{"compound": "triclinic ordered V6Mo0.5W0.5", "space_group": "#2", "method": "DFT-r2SCAN", "volume [Å³ per atom]": 13.6}
{"compound": "Pb5S3Te2", "space_group": "R-3m", "method": "DFT-PBEsol", "volume [Å³ per atom]": 28.6}
{"compound": "lautite (CuAsS)", "space_group": "#62", "system": "Fe at the Cu position, substitution level 1/8", "method": "DFT-HSE06", "density of states within about 0.4 eV of the Fermi level [states/eV per atom]": 0.015, "net spin moment of the cell [μB]": 3, "largest spin moment on one atom [μB]": 2.837}
{"compound": "hexagonal Hf4C2AsTe", "space_group": "#187", "system": "Ti at the Hf position (site 1 of 2), substitution level 1/16", "method": "DFT-r2SCAN", "lattice constant a [Å]": 3.464, "lattice constant c [Å]": 12.72, "mean distance from the doped site to its 3 nearest neighbours [Å]": 2.269, "change in volume per atom [%]": -0.757}
{"compound": "Ba3CaTe4", "space_group": "Cmmm", "method": "HLE17", "hole mass (harmonic mean over directions) [m_e]": 0.511}
{"compound": "BaPdGe", "space_group": "P213", "system": "(001) surface, 10.1 Å film", "method": "MACE-MPA-0 (machine-learned potential)", "surface energy [J/m²]": 0.71}
{"compound": "monoclinic Mo4W2NbTa2", "space_group": "#12", "method": "DFT-PBEsol", "density of states within about 0.4 eV of the Fermi level [states/eV per atom]": 0.480}
{"compound": "Cs2MnSe2", "space_group": "Ibam", "method": "DFT-HSE06", "remark": "not the ground state", "calculated widest gap near the Fermi level [eV]": 2.708, "calculated gap between filled and empty levels [eV]": 2.708, "largest spin moment on one atom [μB]": 4.535}
{"compound": "orthorhombic GaAuZr (110) surface", "space_group": "#62", "system": "3.4 Å slab", "method": "DFT-r2SCAN", "work function [eV]": 4.11}
{"compound": "hexagonal AlNb4C2P", "space_group": "#187", "method": "SevenNet-0 (machine-learned potential)", "bulk modulus [GPa]": 166}
{"compound": "rhombohedral CoPtO2", "space_group": "#166", "system": "Si at the Co position, substitution level 1/7", "method": "DFT-HSE06", "density of states within about 0.4 eV of the Fermi level [states/eV per atom]": 0.265}
{"compound": "hexagonal K4Na2AsBi", "space_group": "#187", "system": "Se at the Bi position, substitution level 1/4", "method": "r2SCAN+D3(BJ)", "remark": "doubtful: it includes the strain energy of another functional's geometry", "substitution energy [eV]": -1.14}
{"compound": "trigonal ordered Rb0.5K0.5AgTe", "space_group": "#164", "system": "Mn at the Ag position, substitution level 1/8", "method": "DFT-PBEsol", "substitution energy [eV]": 1.61}
{"compound": "TiTaAl4", "space_group": "Cmcm", "system": "(010) surface, 12.2 Å film", "method": "SCAN+rVV10", "calculated band gap [eV]": 0.00}
{"compound": "orthorhombic Ru5Nb (100) surface", "space_group": "#65", "system": "3.8 Å slab", "method": "optB86b-vdW", "work function [eV]": 4.60}
{"compound": "trigonal LaSr2Te3 (10-10) surface", "space_group": "#164", "system": "11.9 Å slab", "method": "DFT-PBEsol", "work function [eV]": 3.19}